Crystal & Symmetry & Method & Remark & Formation enthalpy [eV per atom] & experimental value \\
\hline
C$_{13}$H$_{17}$F$_2$N$_5$O$_2$Pt & P$\bar{1}$ & DFT-LDA & doubtful: it includes the strain energy of another functional's geometry & -0.38 & - \\
SrAg$_2$Te$_2$ & C2/c & r2SCAN meta-GGA & - & -0.81 & - \\
BaHfTa$_2$O$_8$ & P$\bar{3}$m1 & DFT (PBEsol) & - & -3.07 & - \\
TaTi$_2$Cr$_4$Mo & Pmmm & N12 & - & 0.09 & - \\
SrLiAs & P6$_3$/mmc & r2SCAN meta-GGA & - & -1.22 & - \\
Pb3O2Br2 & C2/m & DFT (PBEsol) & - & -1.04 & Pb3O2Br2 (Pnma): formation enthalpy = -738.06 kJ/mol \\
Au$_7$Ag & Fm$\bar{3}$m & r²SCAN+rVV10 & - & -0.03 & - \\
TiCuNiGa & F-43m & DFT (PBEsol) & - & -0.45 & - \\